Simulation summary

Formula	Space group	System	Theory	Remark	Result
Co4Sb4SeS3	R3, #146	-	HSE03	-	calculated smallest direct gap 1.340 eV
Cs2NiTeO6	P-3m1	at 8 GPa	PET-MAD-S 1.6 (machine-learned potential)	-	mean atomic volume 15.5 Å³ per atom
Pb2CdHgSe4	I-42m, #121	-	hybrid DFT (HSE06)	-	mean atomic volume 34.5 Å³ per atom
Ti6Co5Ir	Immm, #71	+1% uniaxial strain along [010]	DFT (r2SCAN)	-	net magnetization 0.45 μB/atom
Co2PtAl4	Imm2, #44	-	hybrid DFT (HSE06)	doubtful: it includes the strain energy of another functional's geometry	ΔH_f -0.31 eV atom⁻¹
YMnC2	Cmcm, #63	spins 90° spiral	DFT (PBEsol)	-	mean atomic volume 11.6 Å³ per atom
rock salt NbC	-	-0.8% biaxial strain in the (110) plane	DFT (r2SCAN)	-	density of states N(E) averaged over approximately E_F ± 0.2 eV 0.348 states/eV per atom; mean Fermi velocity ⟨v_F⟩ 8.474 10⁵ m/s; elastic strain energy 2.860 meV/atom; mean in-plane stress (negative in compression) -5.294 GPa
Nb2PtNiCu2Al2	P-4m2, #115	-	DFT (r2SCAN)	-	mean atomic volume 14.3 Å³ per atom